DFT results

When the gas-phase fragmentation [SnH3(NH2)]⁺ → [SnH3]⁺ + NH2 is calculated with ωB97M-V//ωB97X-D3(BJ) (remark: not checked against measurements), the D(0 K) is 1.92 eV.
When the gas-phase dissociative ionization e⁻ + ZnMe(iBu) → Zn(iBu) + CH3⁺ + 2 e⁻ is calculated with B2GP-PLYP-D3(BJ)//ωB97X-D3(BJ) (remark: not checked against measurements), the 0 K thermochemical threshold energy is 12.80 eV.